compound  symmetry  case  method  remark  result
ligand-exchange pathway from HfF4 + AlCl3 to HfClF3 + AlCl2F in the gas phase  -  -  collision-limit rate theory on CCSD(T)//ωB97X-D3(BJ)  not checked against measurements; no saddle was found, and the real rate may be far lower; the pair may be trapped as a complex  log10 of an upper limit on the rate constant (cm³ molecule⁻¹ s⁻¹) at 100 °C in the high-pressure limit -9.6; log10 of an upper limit on the rate constant (cm³ molecule⁻¹ s⁻¹) at 200 °C in the high-pressure limit -9.6; log10 of an upper limit on the rate constant (cm³ molecule⁻¹ s⁻¹) at 300 °C in the high-pressure limit -9.5; log10 of an upper limit on the rate constant (cm³ molecule⁻¹ s⁻¹) at 400 °C in the high-pressure limit -9.5
Ni single atom on pristine 1H-phase MoTe2 monolayer, free-standing  -  -  HSE06+rVV10 on r2SCAN+rVV10 geometries  the same calculation in r2SCAN+rVV10 missed its lab check  maximum binding energy over all sites, relative to the free atom (positive = bound) 3.10 eV; transition-state energy relative to the isolated atom, for passage through the sheet -2.83 eV
Si(100)-(2×1) with two H per dimer, one on each dimer atom  -  reaction Si-H* + RuCpEt(CO)2 → Si-Et* + RuH(C5H5)(CO)2 (RuCpEt(CO)2 = dicarbonyl(cyclopentadienyl)(ethyl)ruthenium), surface cell area 1.18 nm²  r2SCAN+rVV10  -  Si–C bond length of the newly formed bond in the product 1.89 Å
3R-MoS2  R3m  Sb on S's site, on the 3a site with 3 Mo neighbours at a mean 2.40 Å  HSE06 + a hydrogenic model with r2SCAN's band mass  not checked against measurements  acceptor ionization energy (0/-) 0.08 eV; (0/-) level's depth below the conduction band minimum 1.25 eV
β-trisilicon tetranitride  -  C on the N site, site: N 2c (3-fold axis), charge state: -1, 1E20 defects/cc, w/o free-carrier scattering  HSE06 (partly with r2SCAN force constants) + T-matrix and Boltzmann transport  the same calculation in r2SCAN missed its lab check on dopants that give free carriers; the defect's scattering is probably a little low; the change in the bonds probably reaches beyond the atoms calculated; this method makes the pure crystal's conductivity far too high  lattice thermal conductivity perpendicular to the c axis at room temperature 127 W m⁻¹ K⁻¹; lattice thermal conductivity along the c axis at room temperature 282 W m⁻¹ K⁻¹
AlMe2(OiPr) adsorbed on bare Rh(111)  -  coverage 1.01 per nm², reacted: split into AlC4H10O (on Rh) and CH3 (on Rh), 1 Al-C bond opened  rev-vdW-DF2  the same calculation in r2SCAN+rVV10 missed its lab check; counts from the monomer, though the vapour can be largely dimers; other products may be lower  energy of reactive adsorption from the gas phase, negative for exothermic adsorption -2.47 eV
gas-phase proton-transfer reaction NbF5 + HI → NbF4I + HF  -  -  r2SCAN-D4//ωB97X-D3(BJ)  the same calculation in ωB97M-V missed its lab check on activation energies; the saddle lies below the separated products  enthalpy of the singlet transition state relative to the separated reactants at 298 K 30.8 kJ mol⁻¹
ZB gallium(III) arsenide  -  interstitial Sn atom, minimum-energy geometry along the jump path  GGA-PBEsol  a rival form or path lies close; the same calculation in r2SCAN missed its lab check  algebraically smallest eigenvalue of Pij, the elastic dipole tensor, in the +2 charge state with EF at the valence-band edge (positive if the crystal expands) 14.4 eV; intermediate principal value of the elastic dipole tensor (positive = expansive) for charge state +2, Fermi level at the VBM 14.4 eV; largest principal elastic dipole component, q = +2, Fermi level referenced to and set at the VBM (positive sign for lattice dilation) 15.0 eV